We ran r2SCAN+rVV10//rev-vdW-DF2 on dissociation of adsorbed (CH3)3CN into CH3C(CH2)(CH3)N* and H* on Si-terminated t-MoSi2(112) (tetragonal) (remark: the same calculation in rev-vdW-DF2 missed its lab check) and found that its forward activation barrier from the adsorbed reactant is 1.79 eV.
When aluminum on the indium site with added hydrogen near the interface of a-HfO2 on a-In2O3 (distance from interface 1 into the amorphous In2O3: 0.3 Å) is calculated with DFT (r2SCAN) (remark: one site in one model; shallow levels aren't counted), the stable charge state q for any E_F in the a-In2O3 gap is 1 e.
We ran transition-state theory on HSE06-D3(BJ)//r2SCAN+rVV10 on the reaction O-H* + MoO2Br2 → O-MoO2Br* + HBr on amorphous Ta2O5 with 4.7 OH/nm² (1.27 nm² periodic slab, gas held at 10 Pa) (remark: r2SCAN+rVV10 missed its lab check on sticking probabilities; a lower path may exist; includes a surface proton's move; one patch of a glass that a learned potential made; the slab has a lower form; with estimated vibrations) and found that its k_B T² d ln k/dT for the reaction from the adsorbed state at 250 °C is 0.62 eV and its log10 of the rate constant from the adsorbed state in s⁻¹ at 250 °C is 7.5.
When the reaction Ru(EtCp)(dmpd)* → Ru(cyclo[C(CHCH3)CHCHCHCH])(dmpd)* + H* on Ru(10-11) (dmpd: 2,4-dimethylpentadienyl) is calculated with harmonic transition-state theory on r2SCAN+rVV10//rev-vdW-DF2 (remark: the same calculation in rev-vdW-DF2 missed its lab check on barriers; close to its periodic image, so may depend on the cell's size), the log10 of the reverse reaction rate per site in s⁻¹ at unit coverages and 300 °C is -19.2.
When Pt substituting for one Mo atom 4.0 Å beneath the stepped Mo(321) surface is calculated with RPBE on rescaled rev-vdW-DF2 geometries (remark: the same calculation in rev-vdW-DF2 missed its lab check on pure metals), the E_f(Pt_Mo) with respect to solid Pt and Mo is 0.30 eV.
When O at the (3 -4 0)/(2 -11 10) Σ75 asymmetric GB (52.2°) of fcc Rh (lowest arrangement found, 5.54 solute atoms per nm²) is calculated with LAK + Landauer transport (remark: the same calculation in r2SCAN missed its lab check on pure metals' clean boundaries; the solute changed the boundary's structure), the excess specific resistance relative to the clean boundary is 0.141 fΩ m², the RA product is 0.544 fΩ m², the mean probability of electron backscattering into the (3 -4 0) grain for incidence from that grain is 56.2 %, the mean probability of electron backscattering into the (2 -11 10) grain for incidence from that grain is 55.8 % and the area-normalized Landauer conductance is 1.030 ×10¹⁵ S/m².
When initially bare monoclinic HfO2(-111), after adsorbing 10.7 HF per nm² (1.31 nm² cell) is calculated with r2SCAN+rVV10 (remark: a rebuilt layer, which a real surface needn't reach), the ⟨q_Bader⟩ before modification, surface O sites taking up 1 added H is -1.32 e, the average Bader charge on surface O atoms with 1 added H, after surface modification is -1.31 e, the average backbond length to Hf before the modification for surface O bound to 1 of the added H (intact backbonds only) is 2.095 Å and the average backbond length to Hf after the modification for surface O bound to 1 of the added H (intact backbonds only) is 2.175 Å.
When the aqueous cleavage of the Zr-N bond of Zr(OH)3-NHZr(OH)3 (a cluster model of the oxidised surface of a nitride of Zr) by water (3 further explicit waters, in pure water, hydrolysis) is calculated with r2SCAN-D4/SMD//B3LYP-D4 (remark: this method missed its lab check; includes the metal's uptake of water; the metal may hold too few waters; forms with a further bridge, which can be much lower, were left out), the ΔG of the reactant complex vs. separated reactants (25 °C) is -130.0 kJ mol⁻¹ and the ΔG of the product complex vs. separated reactants (25 °C) is -182.9 kJ mol⁻¹.
When a P4mm PbTiO3(001) slab between two RuO2-terminated SrRuO3(001) electrodes held at the same potential (17 cation planes with PbO outermost, ε_biaxial = -3%, SrRuO3 (Pm-3m perovskite) strained to the film's in-plane cell, sharp-interface monodomain model) is calculated with LDA on r2SCAN+rVV10 geometries (remark: the same calculation in HSE06 missed its lab check; sensitive to spin; carriers spilled into the film in r2SCAN+rVV10, so barriers and fields reflect a pinned band edge, not the interface), the electron injection barrier at the electrode from which the polarization points away is 1.35 eV, the Schottky barrier for electrons Φ_Bn (P toward the contact) is -0.31 eV, the p-type SBH (polarization away from the interface) is 0.30 eV and the p-type Schottky barrier with polarisation pointing towards the interface is 1.96 eV.
We ran PBEsol ΔSCF on r2SCAN+rVV10 geometries on an F atom (bonded to Cl, and to Al of the surface) of intact adsorbed ClF3 on bare (0001) surface of α-Al2O3 (θ = 0.73 nm⁻²) (remark: its lab check passed, but had no case like this; at best metastable, as a reacted form is lower; less sure, as electrons probably drifted into a level that the hole pulls down) and found that its F 1s core-electron binding energy (CEBE) from the adsorbate-free substrate's vacuum level on a scale anchored to one measured line is 691.23 eV.
We ran one-shot HSE06 on r2SCAN+rVV10 orbitals and geometries on a β-Ga2O3 film (C2/m phase, (-201) orientation, free-standing, 8 cation layers) (pristine surface, indexed using lattice parameters 12.2, 3.0 and 5.8 Å) (remark: this method missed its lab check; the k-mesh can miss a band edge) and found that its bulk-referenced ionization potential (average of the two surfaces) is 9.19 eV.
We ran LAK on r2SCAN geometries on a Ga atom (neighbours O at 1.77, 1.83 and 1.83 Å; H at 1.73 Å; nearest metal Zn at 2.73 Å; 1.73 Å from the defect) at an O vacancy holding two H (charge +1; as two H on metals; the missing O was bonded to 2 Ga and 1 Zn; nearest metals Zn at 1.8 Å, Ga at 1.9 Å, Ga at 2.2 Å, Ga at 3.0 Å and Ga at 3.3 Å) in amorphous Ga-Zn mixed oxide with a molar Ga-to-Zn ratio of 2:1 (remark: a learned potential made the glass; the structure isn't a minimum in HSE06; the isotropic part lacks core polarization; this form is never the stable one in HSE06) and found that its a_iso for ⁶⁹Ga is -69.9 MHz, its ⁶⁹Ga hyperfine tensor eigenvalue closest to zero is -22.8 MHz, its principal ⁶⁹Ga hyperfine coupling constant of intermediate magnitude is -91.1 MHz and its ⁶⁹Ga hyperfine coupling A_zz (largest-magnitude principal value) is -95.7 MHz.
When a Zn atom (bonded to 4 O; to 5 O without the defect; 2.54 Å from the defect) at an O vacancy holding two H (charge 0; as two H on metals; the missing O was bonded to 3 In and 1 Zn; nearest metals In at 2.0 Å, In at 2.5 Å, Zn at 2.5 Å, In at 2.7 Å and In at 2.8 Å) in amorphous In-Ga-Zn oxide (In:Ga:Zn = 5:1:3) is calculated with DFT (r2SCAN) (remark: not checked against measurements; a learned potential made the glass; includes a lasting rearrangement of the glass; with the core hole its sign may differ), the initial-state Zn 1s core-level shift (CLS) from the mean Zn binding energy in the defect-free film is 0.34 eV and the initial-state zinc 1s core-electron binding energy minus that of the same atom without the defect is 0.55 eV.
When interstitial hydrogen in amorphous indium gallium zinc oxide (In:Ga:Zn = 2:1:2) (structure 7, 161 atoms per cell) is calculated with r2SCAN + transition-state theory (remark: a learned potential made the glass; the activation energy is too high, to judge by measurements), the log10 of the defect diffusion coefficient in cm²/s for charge state +1 at 100 °C is -17.7, the log10 of the defect diffusion coefficient in cm²/s for charge state +1 at 200 °C is -14.2, the log10 of the defect diffusion coefficient in cm²/s for charge state +1 at 300 °C is -12.0 and the log10 of the defect diffusion coefficient in cm²/s for charge state +1 at 400 °C is -10.4.
We ran r2SCAN-D4/SMD//B3LYP-D4 on H3PO4-mediated water attack that cleaves the Si–O bond of Si(CH3)2(OH)-OSiH3 (a molecular model of a low-κ organosilicate) in aqueous solution (3 added explicit waters, c(etchant) = 1 mol/L, along the associative path) (remark: this method missed its lab check) and found that its maximum Gibbs energy rise from the reactants or any minimum to a later transition state at 25 °C is 94.6 kJ mol⁻¹ and its log10(k_Eyring/s⁻¹) per bond at 25 °C with 1 mol/L etchant is -3.8.
We ran harmonic transition-state theory on RPBE//rev-vdW-DF2 on CH3NCH2(ads) → CH3NCH(ads) + H(ads) on Al-terminated Al3Ti(110) and found that its log10(k_1/s⁻¹), forward step, T = 200 °C is 8.0, its log10(k_1/s⁻¹), forward step, T = 300 °C is 9.0, its log10(k_1/s⁻¹), forward step, T = 400 °C is 9.6, its log10 of the reverse reaction rate per site in s⁻¹ at unit coverages and 300 °C is 10.4 and its log10 of the reactive sticking probability at 300 °C is -6.2.
When Co_i in FeSi-type RuSi (space group P2_13, No. 198) is calculated with DD-RSH-CAM (remark: an unsure finite-size correction; a lower state may be missing; spin-orbit coupling matters here, and is left out; less sure for a partly filled d or f shell; this method missed its lab check), the (0/+) thermodynamic transition level above the valence band edge is 0.20 eV and the (0/+) thermodynamic transition level below the conduction band edge is 0.26 eV.
We ran PBE0-D3(BJ)//ωB97X-D3(BJ) on the gas-phase ion-pair formation e⁻ + GaH3(SMe2) → GaH3⁻ + Me2S⁺ + e⁻ (remark: not checked against measurements) and found that its E_th (thermochemical, 0 K) is 8.87 eV.
When the unimolecular gas-phase decomposition of Be(OH) to Be + OH is calculated with ωB97M-V//ωB97X-D3(BJ) (remark: not checked against measurements), the bond dissociation energy D_0 is 4.45 eV.
When a surface Cu atom (bonded to H and 9 Cu; level with the adsorbate-free surface's top heavy atom; one of 3 alike) beside reacted SiH3(NiPr2) (split into C6H16NSi (on Cu) and H (on Cu)) on adsorbate-free Cu(111) (θ = 1.14 nm⁻²) is calculated with r2SCAN+rVV10 (remark: other products may be lower), the interatomic distance between bonded Cu and H atoms is 1.76 Å, the minimum Cu–Cu bond length is 2.50 Å and the largest bond length d(Cu–Cu) is 2.54 Å.
When a vacancy on Si's site in 3C-SiC (space group F-43m) (charge +2, no free-carrier scattering, 1e20 defects/cm³) is calculated with HSE06 (partly with r2SCAN force constants) + T-matrix and Boltzmann transport (remark: the same calculation in r2SCAN missed its lab check on dopants that give free carriers; the defect's scattering is probably a little low; may not be converged in the phonon mesh; the change in the bonds probably reaches beyond the atoms calculated; rough, as its electronic state depends on the k-points; a lower structure may have been missed; this charge state may not be the stable one), the reduction in lattice thermal conductivity at room temperature is 67 % and the additional thermal resistivity at room temperature is 3.7 m K/kW.
We ran ωB97M-V//ωB97X-D3(BJ) on the gas-phase dissociative electron attachment e⁻ + ZrCl(NMe2) → ZrCl⁻ + NMe2 (remark: not checked against measurements; a ground state's spin is unsure) and found that its E_th (thermochemical, 0 K) is 2.83 eV.
We ran HSE06 on r2SCAN geometries on an In atom (bonded to 5 O; 3.83 Å from the defect) at interstitial H (charge -1; as a hydroxyl; nearest metals Zn at 2.4 Å, Ga at 2.4 Å, Zn at 2.7 Å, In at 3.1 Å and In at 3.3 Å) in amorphous InGaZnO4 (remark: such values missed their lab check, which had only other elements; a learned potential made the glass; metals trap two of the electrons, and in HSE06 such forms are almost never as stable as charge +1; includes a lasting rearrangement of the glass; the sign means little, as η is near 1) and found that its ¹¹⁵In quadrupolar coupling constant C_Q is 128 MHz.
We ran DD-PBE0 on HSE06 geometries on Al_Hf in HfZrO4 (space group Pc, No. 7) (polar orthorhombic phase, Hf and Zr in alternate (001) planes, charge +1, spin 1, about C1 symmetry) (remark: a lower, rearranged state exists) and found that its summed spin population Σρ(Al) is -0.01 electrons, its summed spin population Σρ(Hf) is -0.03 electrons, its summed spin population Σρ(O) is 2.06 electrons and its summed spin population Σρ(Zr) is -0.03 electrons.
We ran harmonic transition-state theory on rev-vdW-DF2 on the surface reaction cyclo[CH(SiI)CHCHCHCH](ads) → cyclo[CH(Si)CHCHCHCH](ads) + I(ads) on NiSi(111) with mixed Ni/Si termination (remark: this method missed its lab check on barriers; the surface itself rearranges) and found that its log10(k_1/s⁻¹), forward step, T = 200 °C is 10.4, its log10(k_1/s⁻¹), forward step, T = 300 °C is 10.8, its log10(k_1/s⁻¹), forward step, T = 400 °C is 11.1 and its log10 of the reverse reaction rate per site in s⁻¹ at unit coverages and 300 °C is 4.8.
When O segregated to the coincidence interface between Cu(111) and N-terminated wurtzite AlN(000-1) (lowest-energy interstitial site, 1 solute per 0.72 nm², 13:9 surface-cell coincidence, twist 13.9°, AlN strain -2.2% and -2.2%) is calculated with DFT (r2SCAN) (remark: not checked against measurements; an idealized interface, with no sites tried inside the AlN; a lower, rearranged form isn't counted), the solute binding energy relative to an interstitial site in bulk Cu, negative if bound is -0.96 eV.
When an isolated pair of neutral V and Zn atoms (lowest electronic state found, the interaction energy over the bare nuclei's repulsion) is calculated with scalar-relativistic r2SCAN (remark: not checked against measurements; r2SCAN's free V atom has a configuration that isn't the lowest in CCSD(T)), the Coulomb screening factor for atoms 0.9 Å apart is 0.0122, the Coulomb screening factor for atoms 1 Å apart is 0.00868, the Coulomb screening factor for atoms 1.1 Å apart is 0.00610, the Coulomb screening factor for atoms 1.2 Å apart is 0.00430, the Coulomb screening factor for atoms 1.3 Å apart is 0.00305 and the Coulomb screening factor for atoms 1.4 Å apart is 0.00218.
When the gas-phase dissociative ionization e⁻ + HfCp(NH2)3 → Hf(NH2)3⁺ + Cp + 2 e⁻ is calculated with r2SCAN-D4//ωB97X-D3(BJ) (remark: not checked against measurements), the E_th (thermochemical, 0 K) is 9.95 eV.
We ran B2GP-PLYP-D3(BJ)//ωB97X-D3(BJ) on electron-attachment-induced SiH3 loss from gas-phase P(SiH3)3 giving P(SiH3)2⁻ (remark: not checked against measurements) and found that its E_th (thermochemical, 0 K) is 0.88 eV.
When the N_Ge–H_i pair in Ge (global-minimum configuration found for each charge state) is calculated with hybrid DFT (HSE06) (remark: unreliable, as a carrier is only weakly bound), the lowest principal elastic dipole moment at charge -1 and E_F = E_v (positive sign: defect expands the lattice) is -6.3 eV, the elastic dipole tensor, middle principal component, q = -1, E_F at VBM, positive if the defect expands the lattice is -6.3 eV and the largest principal value of the elastic dipole tensor in charge state -1 with the Fermi level at the VBM (positive for lattice expansion) is 5.1 eV.
When Ge-alloyed Ir(111), with a top-layer Ge fraction of 0.25 is calculated with r2SCAN+rVV10 (remark: the added element's arrangement is assumed), the work function Φ is 5.25 eV.
When Pd3 cluster on W(110) (lowest in energy among the heaped or upright isomers) is calculated with r2SCAN+rVV10, the d_min(Pd-Pd) in the cluster is 2.55 Å, the closest contact with a surface W atom is 2.53 Å, the sum of the Bader charges of the cluster atoms is -1.14 e, the net Hirshfeld spin moment of the cluster is 0.0 μB and the cluster–substrate binding energy excluding the relaxation of the detached cluster (positive = bound) is 8.59 eV.